Calculated properties

RPBE gives 5-atom tungsten cluster on the (110) surface of tungsten (unreacted on the surface) (remark: the same calculation in r2SCAN+rVV10 missed its lab check) an energy of the heaped or upright form less the flat-lying form of 1.52 eV.

rev-vdW-DF2 predicts that a 3-atom Pt cluster on monolayer MoS2 (unreacted with the surface) (remark: the same calculation in r2SCAN+rVV10 missed its lab check) has an energy of the heaped or upright form less the flat-lying form of -0.50 eV.

r2SCAN+rVV10 predicts that a 5-atom Pt cluster on bare θ-TaN(0001), ending in Ta (unreacted with the surface) (remark: this method missed its lab check; the program warned about an electronic state; the slab's magnetism may be an artefact) has an energy of the heaped or upright form less the flat-lying form of 2.74 eV.

r2SCAN+rVV10 gives Mo_4 on H-terminated α-cristobalite SiO2(101) (Si-H density 4.9 nm⁻²) (unreacted on the surface) (remark: this method missed its lab check; rests on an intact structure that is metastable against reacting with the surface; the flat form may be barely stable, or a saddle; the heaped form may be barely stable, or a saddle; the flat form isn't level) an energy of the heaped or upright form less the flat-lying form of -1.10 eV.

HSE06+D3(BJ)//r2SCAN+rVV10 predicts that Pt_2 cluster on monolayer WS2 (unreacted on the surface) (remark: the same calculation in r2SCAN+rVV10 missed its lab check) has an energy of the heaped or upright form less the flat-lying form of 0.89 eV.

RPBE gives a 3-atom Cu cluster on Ru(0001), with a quarter layer of O in hcp hollows (2×2) (unreacted with the surface) (remark: the same calculation in r2SCAN+rVV10 missed its lab check) an energy of the heaped or upright form less the flat-lying form of 0.64 eV.

r2SCAN+rVV10 gives a 5-atom Mn cluster on TiN(111) terminated by a complete NH layer at the positions of the next N layer (unreacted on the surface) (remark: this method missed its lab check; a larger cell may hold a lower, longer shape; rests on an intact structure that is metastable against reacting with the surface; an idealized termination) an energy of the heaped or upright form less the flat-lying form of -0.07 eV.

HSE06+D3(BJ)//r2SCAN+rVV10 gives a 2-atom Ta cluster on hydroxylated α-Al2O3(0001), with 15.3 bridging OH per nm² (unreacted with the surface) (remark: the same calculation in r2SCAN+rVV10 missed its lab check; rests on an intact structure that is metastable against reacting with the surface) an energy of the heaped or upright form less the flat-lying form of 0.11 eV.

r2SCAN+rVV10 gives W_5 cluster on the clean MgO(100) surface (unreacted on the surface) (remark: this method missed its lab check; the flat form isn't level) an energy of the heaped or upright form less the flat-lying form of -2.19 eV.

RPBE predicts that a cluster of 5 Pd atoms on the clean β-Mo2N(001) surface (unreacted on the surface) (remark: the same calculation in r2SCAN+rVV10 missed its lab check) has an energy of the heaped or upright form less the flat-lying form of 1.95 eV.

DFT-PBEsol predicts that Ru6 cluster adsorbed on the clean (-111) surface of monoclinic ZrO2 (unreacted on the surface) (remark: the same calculation in r2SCAN+rVV10 missed its lab check; the flat form isn't level) has an energy of the heaped or upright form less the flat-lying form of -1.99 eV.

RPBE gives Pt5/Cu(100) (unreacted on the surface) (remark: the same calculation in r2SCAN+rVV10 missed its lab check; a larger cell may hold a lower, longer shape) an energy of the heaped or upright form less the flat-lying form of 1.21 eV.

r2SCAN+rVV10 predicts that a 4-atom Cu cluster on Si(110), with one H on each top Si atom (unreacted with the surface) (remark: this method missed its lab check; rests on an intact structure that is metastable against reacting with the surface) has an energy of the heaped or upright form less the flat-lying form of -0.42 eV.

HSE06+D3(BJ)//r2SCAN+rVV10 predicts that Ir_4 cluster on monolayer WSe2 (unreacted on the surface) (remark: the same calculation in r2SCAN+rVV10 missed its lab check) has an energy of the heaped or upright form less the flat-lying form of -0.80 eV.

r2SCAN+rVV10 gives Cu6/Mo(110) (unreacted on the surface) (remark: this method missed its lab check) an energy of the heaped or upright form less the flat-lying form of 1.05 eV.

RPBE predicts that Pt3/Al(111) (unreacted on the surface) (remark: the same calculation in r2SCAN+rVV10 missed its lab check) has an energy of the heaped or upright form less the flat-lying form of 2.41 eV.